DFT results

Crystal  Symmetry  Case  Method  Remark  Result
H diffusion along the Σ3 (112)[1-10] symmetric tilt grain boundary in bcc Mo  -  -  r2SCAN  this method missed its lab check  segregation energy from the energetically most favorable site in bulk molybdenum (negative if exothermic) -0.56 eV
shorted metal-ferroelectric-metal structure of Pca2_1 HfO<sub>2</sub>(111) with Ru(0001) as top and bottom electrodes  -  6 cation planes thick, hcp Ru strained to fit the film, abrupt single-domain model, polarization counted from cubic fluorite, with 1 O added for each outermost cation at its top interface, polarized toward the top interface  r2SCAN+rVV10  not checked against measurements; includes any change in the interface's reconstruction  energy relative to the stoichiometric interface (O<sub>2</sub> reference at 0 K, uncorrected) -2.77 eV per O added
4H-SiC  -  Pt substituting for Si (PtSi), 4H polytype, charge +1, spin 1/2, on the hexagonal site of Si, about Cs symmetry, nucleus: Pt with 4 C at 2.01 to 2.07 Å, part of the defect and with the most spin  HSE06  transition-metal guests' couplings missed their lab check; much of the isotropic part may be the PAW potential's error; the orbital term is left out, and may be large  isotropic hyperfine interaction a<sub>iso</sub> with platinum-195 -632 MHz
α-quartz SiO<sub>2</sub>  P3<sub>2</sub>21  C–Ge defect pair (CO–GeSi), most stable configuration of each charge state  HSE06  its two charges lie on unlike sites or axes; not checked against measurements  double acceptor level (−/2−) above E<sub>v</sub> 5.70 eV; pressure coefficient of the (-1/-2) charge transition level with respect to the valence band edge -23 meV/GPa; shift per unit pressure of the (-1/-2) trap depth measured from the conduction band edge, E<sub>C</sub> − E<sub>T</sub> 128 meV/GPa